DFT results

crystal & space group & case & functional & result \\
\hline
AlB2-type NbB$_{2}$ & - & - & OFR2 & density of states N(E) averaged over approximately E$_{F}$ ± 0.4 eV 0.323 states/eV per atom \\
hexagonal C5 Ta2 W3 & P$\bar{6}$m2 & neutral W$_{\mathrm{Ta}}$, 40-atom cell & HISS & density of states N(E) averaged over approximately E$_{F}$ ± 0.4 eV 0.294 states/eV per atom \\
Heusler MnRh$_{2}$Al & - & Co$_{\mathrm{Mn}}$, 1 in 8 & GGA-PBEsol & density of states N(E) averaged over approximately E$_{F}$ ± 0.4 eV 0.638 states/eV per atom; spin polarization around the Fermi energy 49.80 %; total spin moment per cell 31.72 μB; largest local magnetic moment (spin contribution) 3.445 μB \\
monoclinic Pd4 Sc5 Si6 & C2/m & neutral O$_{\mathrm{i}}$, 30-atom cell & r²SCAN & density of states N(E) averaged over approximately E$_{F}$ ± 0.4 eV 0.313 states/eV per atom \\